rubidium lithium vanadium bromide Rb2LiVBr6 (C2/m) / r2SCAN+U+rVV10 / net moment 0.00 μB per atom
Ca2TiVO6 (C2/m) / r2SCAN+U / energy of formation -3.18 eV per atom